First-principles data

Formula	Symmetry	System	Functional	Remark	Result
PdNi3Sn2Si2	Pm	-1.5% biaxial (001) strain at constant perpendicular cell length	PBEsol	-	density of states within about 0.2 eV of the Fermi level 0.428 states/eV per atom; energy relative to the unstrained cell 7.097 meV/atom; mean in-plane stress, positive in tension -5.114 GPa
FeI2	-	sheet, -1.2% biaxial strain in its plane	PBE	-	work function 4.92 eV
ZrTiCo2Si4	Pm	under biaxial strain of +1% in the (100) plane	PBEsol	-	lattice constant a 4.965 Å; lattice constant b 3.794 Å; lattice constant c 5.707 Å; density 5.705 g/cm³; mean distance to the nearest neighbour 2.413 Å; shortest distance from Co to its first shell of neighbours 2.332 Å
FeMnPdNi	Pmmm	+1% [010] uniaxial strain	PBE	-	computed band gap 0.00 eV
ordered Ti0.5Zr0.5O2	Cmmm	-	PBE	-	volume 11.9 Å³ per atom
ordered Mg0.75Zn0.25O	Pmm2	under biaxial strain of +0.75% in the (010) plane	PBEsol	without LO-TO splitting	highest zone-center phonon 539 cm⁻¹
SnSi5C6	C2	+0.8% biaxial strain in the (100) plane	r2SCAN	-	computed smallest direct gap 1.843 eV
Al3Fe	Pm-3m	-	PBE	doubtful	elastic constant C44 86.99 GPa; Poisson's ratio (Hill average) 0.279; longitudinal speed of sound in a polycrystal 7.291 km/s; transverse speed of sound in a polycrystal 4.035 km/s; elastic Debye temperature 558.8 K